Computed values

hydrogen interstitial (H_i) in the vicinity of the monolayer MoS<sub>2</sub>/a-HfO<sub>2</sub> interface, 5.9 Å into the amorphous HfO2 from interface 2, bonded to 1 O at charge +1, bonded to 2 Hf at charge -1 by r²SCAN+rVV10 (remark: one site in one model; one charge is only metastable; not converged with the cell's size; the same calculation in HSE06 missed its lab check) -> trap energy above the valence band of 1L MoS<sub>2</sub>, +1/-1 transition 2.86 eV
V_O near the a-SiO<sub>2</sub>/1L-MoS<sub>2</sub> interface, 2.7 Å into the amorphous SiO2 from interface 1, at a site bonded to 2 Si by TASK (remark: one site in one model; one charge is only metastable; not converged with the cell's size; the same calculation in HSE06 missed its lab check) -> trap energy above the valence band of 1L MoS<sub>2</sub>, +2/+1 transition -0.32 eV, trap energy above the valence band of 1L MoS<sub>2</sub>, +2/0 transition -0.39 eV